We ran PBEsol on intergranular diffusion of Mn along the Σ5 (210)[001] symmetrical tilt boundary in fcc Rh (remark: the same calculation in r2SCAN missed its lab check) and found that its E_segr vs the solute in its ground-state site in bulk Rh (<0 = bound) is -0.15 eV.
We ran r2SCAN on Ta diffusion along the coincidence interface of Rh(111) with O-terminated α-quartz SiO2(0001) (periodic interface cell with 13:4 surface cells, 13.9° between the lattices, SiO2 strain -1.5% × -1.5%) (remark: this method missed its lab check; an idealized interface; metastable, as the host can rebuild around the defect) and found that its E_segr vs the solute in its ground-state site in bulk Rh (<0 = bound) is -2.38 eV.